Computed values

gas-phase reaction Ru(hfac)2 + H2O → Ru(OH)(hfac) + Hhfac, hfac: hexafluoroacetylacetonato by PBE0-D3(BJ) (remark: not checked against measurements; a ground state's spin is unsure) → reaction enthalpy at 298 K 167.6 kJ/mol, reaction entropy at 298 K and 1 bar 75 J/(mol K)
gas-phase reaction IrO2 → IrO + O by RPBE//PBE0-D3(BJ) (remark: not checked against measurements; spin-orbit coupling is treated only roughly) → reaction enthalpy at 298 K 565.8 kJ/mol
gas-phase ligand exchange between MoO2Br2 and AlCl3 to form MoO2BrCl and AlBrCl2 by CCSD(T)//ωB97X-D3(BJ) (remark: not checked against measurements) → reaction enthalpy at 298 K 8.4 kJ/mol
the gas-phase reaction B(OMe)3 + NH3 → B(NH2)(OMe)2 + MeOH by CCSD(T)//PBE0-D3(BJ) (remark: not checked against measurements) → reaction enthalpy at 298 K 38.7 kJ/mol
the gas-phase reaction AlH2(iPr-amd) → AlH2(CH3) + CH3CH(CH3)NCNCH(CH3)CH3, iPr-amd: N,N'-diisopropylacetamidinate by r2SCAN-D4//PBE0-D3(BJ) (remark: not checked against measurements) → reaction enthalpy at 298 K 264.2 kJ/mol
gas-phase insertion reaction of SiF2 with WCl5 giving W(SiClF2)Cl4 by PW6B95-D3(BJ)//ωB97X-D3(BJ) (remark: the same calculation in ωB97M-V missed its lab check on transition metals' reaction enthalpies; strong spin-orbit coupling is left out) → reaction enthalpy at 298 K -150.2 kJ/mol
gas-phase reaction Al(EtCp)(CH3)2 → Al(cyclo[C(CH2)CHCHCHCH])(CH3)2 + CH3 by ωB97M(2)//PBE0-D3(BJ) (remark: not checked against measurements) → reaction enthalpy at 298 K 322.3 kJ/mol
gas-phase reaction CH2CCHC(CH2)OH → CH2CCCCH2 + H2O by ωB97M-V//PBE0-D3(BJ) (remark: not checked against measurements) → reaction enthalpy at 298 K 146.8 kJ/mol
formation of IrH(Me-amd)Cl(CO)2 from Ir(Me-amd)(CO)2 and HCl by gas-phase oxidative addition, Me-amd: N,N'-dimethylacetamidinate by ωB97M-V//ωB97X-D3(BJ) (remark: this method missed its lab check on transition metals' reaction enthalpies; the path may end in a higher isomer of the product) → reaction enthalpy at 298 K -80.1 kJ/mol, Gibbs energy of reaction at 100 °C and 1 bar -17.5 kJ/mol, Gibbs energy of reaction at 200 °C and 1 bar -1.0 kJ/mol, Gibbs energy of reaction at 300 °C and 1 bar 15.3 kJ/mol, Gibbs energy of reaction at 400 °C and 1 bar 31.5 kJ/mol
gas-phase reaction W(CH3)6 → W(CH2)(CH3)4 + CH4 by RPBE//PBE0-D3(BJ) (remark: not checked against measurements; a species has a lower, rearranged form) → reaction enthalpy at 298 K -48.4 kJ/mol
gas-phase reaction Hf(MeCp)2(CH3)2 + cyclo[NHSiH2NHSiH2] → Hf(cyclo[NSiH2NHSiH2])(MeCp)2(CH3) + CH4, second reactant: a molecular model of a silazane ring of two Si; surface modeled: silicon nitride by r2SCAN-D4//ωB97X-D3(BJ) (remark: not checked against measurements; a structure keeps a stray imaginary mode) → reaction enthalpy at 298 K -138.6 kJ/mol
gas-phase reaction Ru(EtCp)Et(CO)2 → Ru(EtCp)H(CO)2 + C2H4 by ωB97M(2)//PBE0-D3(BJ) (remark: not checked against measurements) → reaction enthalpy at 298 K 67.3 kJ/mol
vapor-phase conversion of BBr3 and SiCl3 into BBr2 and SiBrCl3 by an abstraction mechanism by PBE0-D3(BJ)//ωB97X-D3(BJ) → reaction enthalpy at 298 K 34.5 kJ/mol
gas-phase reaction Zr(MeCp)2Me(OMe) → Zr(MeCp)2HMe + HCHO by ωB97M(2)//PBE0-D3(BJ) (remark: not checked against measurements) → reaction enthalpy at 298 K 235.6 kJ/mol
gas-phase reaction Al(iPr-amd)(CH3)2 → Al(CH3CH(CH3)NC(CH2)NCH(CH3)CH3)(CH3) + CH4, iPr-amd: N,N'-diisopropylacetamidinate by optB88-vdW//PBE0-D3(BJ) (remark: not checked against measurements) → reaction enthalpy at 298 K 133.4 kJ/mol
vapor-phase oxidative addition (OA) step PtCl2(CO) + SiH2Cl2 → PtH(SiHCl2)Cl2(CO) by r2SCAN-D4//ωB97X-D3(BJ) (remark: the same calculation in ωB97M-V missed its lab check on transition metals' reaction enthalpies; a species has a lower, rearranged form) → reaction enthalpy at 298 K -131.8 kJ/mol